At the transition-state theory on r2SCAN+rVV10 level, the reaction iPrOH → OiPr* + H* (by O-H scission; iPrOH = isopropanol) on amorphous HfO2 with 6.7 OH per nm² (1.19 nm² cell, gas at 10 Pa) (remark: this method missed its lab check on sticking probabilities; one patch of a glass that a learned potential made; the product can fall back, so it assumes a further step that takes 1 s; with estimated vibrations) shows a common logarithm of the net per-site reaction rate in s⁻¹ at 150 °C, competition from other reactions ignored of -1.0, a common logarithm of the net per-site reaction rate in s⁻¹ at 250 °C, competition from other reactions ignored of -2.7, a common logarithm of the net per-site reaction rate in s⁻¹ at 350 °C, competition from other reactions ignored of -4.4 and a common logarithm of the net per-site reaction rate in s⁻¹ at 450 °C, competition from other reactions ignored of -5.6.

According to optB88-vdW//r2SCAN+rVV10, tetrakis(dimethylamido)hafnium adsorbed on a full inhibitor layer of pyridine (bound by pyridine → C5H4N* + ½ H2; 4.7 per nm²) on bare W(110) (1.48 nm² cell) (remark: not checked against measurements) has an energy of molecular adsorption, with negative values meaning bound of -0.85 eV.

At the PBEsol (partly with r2SCAN force constants) + T-matrix and Boltzmann transport level, Sn on Zn's site in zinc-blende ZnSe (F-43m) (charge +2, no free-carrier scattering, 1e20 defects/cm³) (remark: the same calculation in r2SCAN missed its lab check on dopants that give free carriers; the defect's scattering is probably a little low; the change in the bonds probably reaches beyond the atoms calculated) shows a thermal conductivity (lattice part, 200 K) of 22.0 W/(m·K), a thermal conductivity (lattice part, 400 K) of 11.0 W/(m·K) and a thermal conductivity (lattice part, 600 K) of 7.04 W/(m·K).

At the r2SCAN-D4//ωB97X-D3(BJ) level, the IrCl2⁺ + H + 2e⁻ channel in electron ionization of gaseous IrHCl2 (remark: not checked against measurements) shows an Eth (thermochemical, 0 K) of 12.55 eV.

At the DFT (r2SCAN) level, Ge-substituted Pca2₁ Hf0.5Zr0.5O2, 6.25% of cation sites (biaxially strained (-2%) (111) film, one Hf15Zr15Ge2O64 special quasi-random supercell, monodomain state, direction 1 the long axis and direction 3 the polar axis, with P measured from fluorite) (remark: not checked against measurements) shows an elastic constant C11 of 335 GPa, an elastic constant C22 of 396 GPa, an elastic constant C33 of 398 GPa, an elastic constant C23 of 138 GPa, an elastic constant C13 of 105 GPa and an elastic constant C12 of 136 GPa.

According to DFT (r2SCAN), monoclinic P21/c HfO2 with uncompensated V_O on 1.56% of the O sites (constrained to polar-phase (111) (ε_biaxial = 0%), own most stable orientation, Hf32O63 per cell) (remark: not checked against measurements; the monoclinic phase is strongly distorted) has a shortest pseudocubic lattice parameter of 5.057 Å, an intermediate axis length of the pseudocubic unit cell of 5.174 Å and a longest pseudocubic lattice constant of 5.403 Å.

According to r2SCAN+rVV10, the reaction Si-H + NH3 → Si-NH2 + H2 of one molecule with one Si-H bond in hydrogenated amorphous silicon nitride (a-SiN:H, 20 at.% H, Si44N62H26 supercell) (one bond (1.48 Å) selected as representative, nearest neighbors of the attacked Si: H 1.48 Å, N 1.73 Å, N 1.74 Å, N 1.81 Å, leaving H bonded to 1 Si) (remark: this method missed its lab check on reaction energies; the glass is a bond-switching model; includes a lasting rearrangement of the glass) has a ΔGr (byproduct removed to the gas phase, T = 25 °C, pi = 1 bar for every gas) of -0.40 eV, a ΔGr (byproduct removed to the gas phase, T = 400 °C, pi = 1 bar for every gas) of -0.27 eV and a ΔGr (byproduct removed to the gas phase, T = 900 °C, pi = 1 bar for every gas) of -0.16 eV.

According to r2SCAN+rVV10, SiH2I2 adsorbed on Si(100)-(2×1), with one OH and one H on each dimer, and every OH on the same side of the row (coverage 0.85 per nm², intact) has a deformation energy of the substrate of 0.04 eV, an energy cost of distorting the adsorbate from its free geometry to its adsorbed geometry of 0.02 eV, an interaction energy between the deformed adsorbate and the deformed surface of -0.57 eV, an Ec^nl contribution to E_ads of -0.29 eV, a ZPE change on adsorption of 0.02 eV and a largest harmonic wavenumber of the adsorbed species of 2283 cm-1.

According to r2SCAN-D4//ωB97X-D3(BJ), the MoI3⁺ + I + 2e⁻ channel in electron ionization of gaseous MoI4 (remark: not checked against measurements; includes a large, rough spin-orbit shift) has an Eth (thermochemical, 0 K) of 10.52 eV.

At the r2SCAN+rVV10 level, 12.5 cat% Al-doped polar orthorhombic HfO2 (Pca21) with charge-compensating vacancies on 3.12% of the oxygen sites and dopants sequentially filling neighboring cation layers perpendicular to the c axis (fully relaxed Hf28Al4O62 supercell, single-domain, x_1 along the long axis and x_3 along P, with P referenced to fluorite) (remark: not checked against measurements) shows an e33 of -1.11 C/m2, an e31 of -1.81 C/m2, an e32 of -1.20 C/m2, an e15 of -0.32 C/m2 and an e24 of 0.83 C/m2.

According to DFT (r2SCAN), an O atom (bonded to 4 Zn; 2.99 Å from the defect) at interstitial H (charge -1; as H on metal; nearest metals Zn at 1.7 Å, Zn at 1.7 Å, Ga at 2.6 Å, Zn at 2.7 Å and Ga at 3.0 Å) in In-Ga-Zn oxide (amorphous, 1:3:6 metal atomic ratio) (remark: not checked against measurements; a learned potential made the glass; usually not the lowest form at this charge; without the cell's charged background, about 0.2 eV higher per unit of positive charge; with the core hole its sign may differ) has an initial-state chemical shift of the O 1s binding energy from its mean in the defect-free film of -0.34 eV and an initial-state O 1s core-level shift (CLS) from the same atom's binding energy in the pristine structure of -0.15 eV.

According to DFT (r2SCAN), the 30 In atoms in In-Ga-Zn oxide (amorphous, 5:1:6 metal atomic ratio) (quenched structure 4, no defects) (remark: not checked against measurements; a learned potential made the glass) has a mean In 1s core-level binding-energy shift in the initial-state approximation for the 3 sites bonded to 4 O, with respect to the mean of all In sites of 0.38 eV, a mean In 1s core-level binding-energy shift in the initial-state approximation for the 12 sites bonded to 5 O, with respect to the mean of all In sites of 0.02 eV and a mean In 1s core-level binding-energy shift in the initial-state approximation for the 15 sites bonded to 6 O, with respect to the mean of all In sites of -0.09 eV.